| Compound | Space group | System | Theory | Remark | ΔE_f [eV] |
|---|---|---|---|---|---|
| Cs2AuBi | #63 | neutral cesium vacancy (V_Cs), 32-atom supercell, elemental reference states | DFT (PBEsol) | doubtful | 1.3 |
| Pt7Ge | Fm-3m | neutral Ge vacancy, 32-atom cell, Pt-rich | DFT-LDA | doubtful: it includes the strain energy of another functional's geometry | 0.9 |
| Zn2In3 | #194 | neutral zinc vacancy (V_Zn), 30-atom supercell, Zn-rich conditions | r2SCAN+D3(BJ)-ATM+SOC | doubtful: it includes the strain energy of another functional's geometry | 0.5 |
| Au3VSe4 | #215 | neutral vanadium vacancy (Vac_V), 32-atom supercell, elemental reference states | DFT-LDA | doubtful: it includes the strain energy of another functional's geometry | 2.3 |
| Sr2Ir3CuGa4 | #115 | neutral boron interstitial (B_i), 30-atom supercell, elemental reference states | PET-MAD-S 1.6 (machine-learned potential) | - | 0.7 |
| CaTl2Br4 | #2 | neutral thallium vacancy (V_Tl), 35-atom supercell, elemental reference states | DFT (PBEsol) | - | 2.2 |
| LaCoIrGe2 | I-4m2 | neutral Ge interstitial, 25-atom cell, from the pure elements | DFT-LDA | doubtful: it includes the strain energy of another functional's geometry | 2.1 |
| Cs3PS3 | #160 | neutral interstitial cesium (Cs_i), 56-atom supercell, elemental reference states | r2SCAN+D4 | - | 2.1 |
| TiRhCuAl | #216 | neutral titanium vacancy (V_Ti), 32-atom supercell, elemental reference states | DFT (PBEsol) | - | 2.1 |
| Ti4CuGaN2 | #187 | neutral interstitial copper (Cu_i), 32-atom supercell, elemental reference states | HSE06 hybrid DFT | doubtful: it includes the strain energy of another functional's geometry | 0.3 |
| LaAu2Zn2 | #139 | neutral lanthanum vacancy (V_La), 25-atom supercell, elemental reference states | PET-OMAD-S (machine-learned potential) | - | 3.2 |
| Pb10S9Se | C2/m | neutral S vacancy (site 1 of 5), 40-atom cell, from the pure elements | DFT (PBEsol) | - | 2.1 |
| Sc2ZrIr9 | P4/mmm | neutral Sc vacancy, 24-atom cell, from the pure elements | r2SCAN+D3(BJ)+SOC | doubtful: it includes the strain energy of another functional's geometry | 5.4 |
| CsMg2Cd2As3 | #99 | neutral cadmium vacancy (V_Cd), 32-atom supercell, elemental reference states | DFT (PBEsol) | - | 1.6 |
| MgY3Zn4 | #166 | neutral zinc vacancy (V_Zn) (8-fold site), 32-atom supercell, elemental reference states | HSE06 hybrid DFT | doubtful: it includes the strain energy of another functional's geometry | 1.2 |
| Zr6AuSn | Pm-3 | neutral Zr vacancy, 32-atom cell, from the pure elements | MACE-MPA-0 (machine-learned potential) | - | 1.9 |